* Fe in Im-3m, substitutional Si on the Fe site at the 1/2⟨111⟩ edge dislocation, b = 1/2⟨111⟩, ξ ∥ ⟨112⟩, (110) glide plane, defect repeated periodically every 7.0 Å along the line: RPBE (remark: functionals differ widely in iron) Hirshfeld-projected atomic moment of silicon at the dislocation core 0.08 μB